Computed values

DFT-PBEsol run on dinickel boride [Fm-3m] finished: DOS within ~0.4 eV of EF = 0.404 states/eV per atom
DFT-PBEsol run on Zr3Co2Zn [P4/mmm], Co_Zr^{×} (next to 8 Co and 6 Zr), 24-atom simulation cell finished: DOS within ~0.4 eV of EF = 0.929 states/eV per atom, spin polarisation in the vicinity of the Fermi level = 6.70 %, net magnetic moment of the simulation cell (spin only) = 0.241 μB, highest spin moment of any atom = 0.898 μB
r2SCAN-L run on Hf12IrPt3 [Fm-3] finished: DOS within ~0.4 eV of EF = 1.068 states/eV per atom
SOGGA run on LaScGa6 [P4/mmm] finished: DOS within ~0.4 eV of EF = 0.446 states/eV per atom